crystal, space group, functional, computed band gap [eV]
CaIn3Zn intermetallic, #107, HSE06, 0.0
TaIrZn intermetallic, #44, LDA, 0.0